r2SCAN meta-GGA gives cubic Hf-Rh-Pd-Sn compound HfRhPdSn (space group F-43m, #216) a distance between the nearest hafnium and rhodium atoms of 2.82 Å, a distance between the nearest palladium and tin atoms of 2.82 Å and a distance between the nearest rhodium and tin atoms of 2.82 Å.

r2SCAN + SOC predicts that tetragonal Mn-Pd-Pt compound Mn<sub>2</sub>PdPt (space group I4/mmm, #139) has a magnetic anisotropy energy density of 1.75 MJ/m³ and a magnetic anisotropy ΔE of 0.32 meV per magnetic atom.

r2SCAN+rVV10 gives monoclinic C<sub>2</sub>H<sub>2</sub>F<sub>3</sub>KO<sub>4</sub>S (space group P2<sub>1</sub>/c, #14) a modulus of the sulfur nuclear quadrupole coupling e²Qq/h of 10.6 MHz and a highest S NQR frequency of 5.30 MHz.

r2SCAN+rVV10 shifted to the HSE06 gap predicts that orthorhombic CsK<sub>2</sub>AgBr<sub>4</sub> (cesium potassium silver bromide) (space group Cmcm, #63) has a refractive index extrapolated to infinite wavelength of 1.70, a high-frequency dielectric constant ε<sub>∞</sub> of 2.88, a real refractive index (589 nm) of 1.73, a double refraction at long wavelengths of 0.022, a birefringence Δn at 589 nm of 0.026 and a V-number of 31.